| crystal | space group | case | theory | remark | result |
|---|---|---|---|---|---|
| trigonal niobium cobalt phosphide (NbCoP) | No. 157 | - | PBEsol+DMFT | - | largest lasting moment of a d shell in the paramagnet 0.136 μB; largest instantaneous moment of a d shell 1.726 μB |
| tetragonal intermetallic CaY4Rh5(1 0 1) | No. 123 | film thickness 10.0 Å | MS-B86bl | doubtful: it includes the strain energy of another functional's geometry | surface energy 1.74 J/m2 |
| Ti3Nb3GeSi2 | P-62m | (10-10) surface, 11.8 Å film | HSE06 | - | work function 4.11 eV |
| monoclinic Zr4AsSe3S2 | No. 12 | - | optB86b-vdW | doubtful: it includes the strain energy of another functional's geometry | energy of mixing from Zr4AsSe5 and Zr4AsS5 in the C2/m structure -3.520 meV/atom |
| orthorhombic intermetallic Sr2Ag3InBi4 | No. 21 | Pd_{Ag} (4-fold site), 1 in every 9 substituted | vdW-DF-cx | doubtful: it includes the strain energy of another functional's geometry | substitution energy -0.38 eV |
| cubic calcium ruthenium hydride (Ca2RuH6) | No. 225 | - | evGW0@r2SCAN | - | calculated band gap 4.27 eV |
| BeCd2ZnS4 | R3m | (11-20) surface, 5.8 Å film | HSE06 | - | mean distance to the nearest neighbour 2.275 Å; distance between the film's outermost nuclei 4.519 Å; shortest distance between two atoms 2.015 Å |
| orthorhombic lanthanum scandium oxide (La3ScO6) | No. 38 | N_{O} (next to 2 Sc), 1 in every 18 substituted | r2SCAN | - | net spin moment of the cell 1 μB; largest spin moment on one atom 0.694 μB |